Computed values

[vdW-DF-C09] rhombohedral Ta3WC3 in R3m, No. 160, (11-20) facet, thickness t = 6.1 Å: density of states within about 0.2 eV of the Fermi level = 0.666 states/eV per atom
[r²SCAN+rVV10] ZrPt7Si2 in I4/mmm, (100) surface, 6.0 Å film: density of states within about 0.2 eV of the Fermi level = 0.551 states/eV per atom
[DFT (PBEsol)] rhombohedral Ge6SiC in R3m, No. 160, (11-20) facet, thickness t = 5.7 Å: density of states within about 0.2 eV of the Fermi level = 0.263 states/eV per atom
[HSE03] trigonal MgRh3In2 in P-3m1, No. 164, (10-10) facet, thickness t = 3.9 Å: density of states within about 0.2 eV of the Fermi level = 0.586 states/eV per atom